Computed values

## C interstitial at SiO<sub>2</sub>/4H-SiC interfaces on the two polar faces, 6.8 Å into the 4H-SiC from interface 1, the Si face, (0001), of 4H-SiC against SiO2, bonded to 1 C + 2 Si at charge +2, bonded to 1 C + 3 Si at charge -2
DFT-HSE06 results
remark: one site in one model; this method missed its lab check
C-13 Fermi-contact coupling constant of the atom with the highest spin density, charge state +1: 18.6 MHz